We ran RPBE//rev-vdW-DF2 on CHNH on CsCl-type RuSi(110) terminated by both Ru and Si (remark: the same calculation in rev-vdW-DF2 missed its lab check) and found that its formation energy referenced to gas-phase CH4, NH3 and H2 is 2.28 eV.
When atomic Si adsorbed on Ni/Si-terminated NiSi(111) is calculated with optB88-vdW//rev-vdW-DF2 (remark: the same calculation in rev-vdW-DF2 missed its lab check), the formation energy w.r.t. SiH4(g) + H2(g) is -0.52 eV.